According to DFT-PBEsol, RuCuAl2 intermetallic (Cm, no. 8) has an average DOS within approximately ±0.2 eV of the Fermi level of 0.184 states/eV per atom, a mean carrier speed at the Fermi energy of 6.464 10⁵ m/s, a Voigt–Reuss–Hill shear modulus of 57.31 GPa, a Young's modulus E in the Hill approximation of 153.7 GPa, a direction-averaged ω_p of 4.013 eV and an orientationally averaged ρλ figure of merit of 20.99 10⁻¹⁶ Ω m².